DFT results

Pd2CuSn (P4/mmm) by r2SCAN meta-GGA => near-Fermi-level density of states (DOS, window half-width ≈ 0.2 eV) 0.399 states/eV per atom, mean magnitude of the group velocity on the Fermi surface 6.818 10⁵ m/s
Al8GaSi (P1) by PET-OMAD-S (machine-learned potential) (remark: doubtful) => isotropic shear modulus μ (Hill approximation) 26.22 GPa, Hill-averaged Young's modulus 70.66 GPa, Poisson's ratio (Voigt–Reuss–Hill average) 0.347, speed of sound (longitudinal, polycrystalline) 5.865 km s⁻¹, v_t (polycrystal) 2.836 km s⁻¹, Debye characteristic temperature from elastic data 376.8 K
Ni6PtCo (P-6m2) by EAM (force field) (remark: without LO-TO splitting) => top zone-centre optical mode 307 1/cm
Al3Pd4La2Si (P-4m2) by r2SCAN meta-GGA => cell volume per atom 19.4 Å³ per atom